compound  system  functional  remark  result
clean (10-10) surface of AlN following HF adsorption to a coverage of 2.2 molecules/nm²  lateral cell area of 0.93 nm²  r²SCAN+rVV10  from a provisional projection  mean ICOHP for F-Al pairs where the added F binds to 1 Al -7.56 eV; avg. F-Al bond order from ICOBI, added F on 1 Al 0.60
hydroxylated α-Al2O3(0001) with 15.3 bridging OH/nm², after substitution of 10.2 OH/nm² by F  lateral cell area of 1.37 nm²  r²SCAN+rVV10  from a provisional projection  mean ICOHP for F-Al pairs where the added F binds to 2 Al -5.09 eV; avg. F-Al bond order from ICOBI, added F on 2 Al 0.36
clean RuAl(110) surface after uptake of 16.0 F atoms/nm²  lateral cell area of 1.00 nm²  r²SCAN+rVV10  a rebuilt layer, which a real surface needn't reach; from a provisional projection; r2SCAN+rVV10's magnetism here may be an artefact  average F-Al ICOHP for added F bonded to 2 Al (at least one of them more than 0.6 Å above the F) -4.91 eV; F–Al bond order ⟨ICOBI⟩ for added F with 2-fold Al coordination and at least one bonded Al more than 0.6 Å above it 0.36
initially unpassivated aluminum (110) surface with fluorine adsorbed to an areal density of 2.2 atoms/nm²  lateral cell area of 0.90 nm²  r²SCAN+rVV10  from a provisional projection  mean ICOHP for F-Al pairs where the added F binds to 1 Al -7.08 eV; avg. F-Al bond order from ICOBI, added F on 1 Al 0.61